BaMgPt (Pnma), wavelength: 633, thickness: 10 by r2SCAN meta-GGA => chroma C* 18, solar-weighted absorptance of a planar surface 43 %, visible light transmittance of a film 10 nm thick 41 %, hyperbolic window width ΔE 0.00 eV, variation of reflectance R with polarisation at 633 nm 4 points
L12 Cu₃Al (Pm3̄m), wavelength: 800, thickness: 10 by DFT (PBEsol) => chroma C* 9, solar-weighted absorptance of a planar surface 23 %, visible light transmittance of a film 10 nm thick 40 %, hyperbolic window width ΔE 0.00 eV, variation of reflectance R with polarisation at 800 nm 0 points
orthorhombic intermetallic LiGaAl (Cmcm), wavelength: 250, thickness: 10 by DFT (PBE) => chroma C* 5, solar-weighted absorptance of a planar surface 26 %, daylight transmission through a film of thickness 10 nm 7 %, hyperbolic window width ΔE 0.00 eV
tetragonal strontium bismuth antimonide SrBi₂Sb (P4/mmm), wavelength: 633, thickness: 10 by DFT (PBEsol) => chroma C* 3, solar-weighted absorptance of a planar surface 23 %, visible light transmittance of a film 10 nm thick 24 %, hyperbolic window width ΔE 0.00 eV, variation of reflectance R with polarisation at 633 nm 2 points
Ta2W2Al11 (C2/m), wavelength: 633, thickness: 10 by r2SCAN meta-GGA => chroma C* 1, solar-weighted absorptance of a planar surface 50 %, visible light transmittance of a film 10 nm thick 17 %, hyperbolic window width ΔE 0.00 eV, variation of reflectance R with polarisation at 633 nm 12 points
tetragonal Sn₂SbTe (P4/mmm), wavelength: 633, thickness: 10 by DFT (PBEsol) => chroma C* 1, solar-weighted absorptance of a planar surface 21 %, daylight transmission through a film of thickness 10 nm 13 %, hyperbolic window width ΔE 0.00 eV
tetragonal HfCuSiP (P4/nmm), wavelength: 633, thickness: 10 by r2SCAN meta-GGA => chroma C* 4, solar-weighted absorptance of a planar surface 49 %, visible light transmittance of a film 10 nm thick 24 %, hyperbolic window width ΔE 0.00 eV, variation of reflectance R with polarisation at 633 nm 5 points
cubic intermetallic MgMoPt (F4̄3m), wavelength: 633, thickness: 10 by DFT (PBE) => chroma C* 19, solar-weighted absorptance of a planar surface 37 %, daylight transmission through a film of thickness 10 nm 25 %, hyperbolic window width ΔE 0.00 eV